Computed values

| Compound | Space group | Functional | Result |
|---|---|---|---|
| lead fluosilicate (PbSiF6) | R-3m | r²SCAN | rigidity modulus 26.9 GPa; elastic modulus 72.0 GPa; Poisson coefficient 0.34; calculated density 6.01 g/cc; inverse volume compressibility 73.1 GPa; universal anisotropy index A^U 0.72 |
| aluminum orthovanadate (AlVO4) | Cmcm | r²SCAN | mean atoms-in-molecules (AIM) charge on Al 2.60 e; mean atoms-in-molecules (AIM) charge on V 2.29 e; mean atoms-in-molecules (AIM) charge on O -1.22 e |
| NbPd6Ag5 | Cmmm | r²SCAN | EFG V_zz (Nb) 2.15 ×10²¹ V/m²; Nb quadrupolar asymmetry parameter η_Q 0.90; magnitude of e²qQ/h at the Nb site 16.7 MHz; frequency of the uppermost Nb NQR line 2.58 MHz |
| Sc2Ni2Al | C2/c | r²SCAN | calculated E_gap 0.0 eV |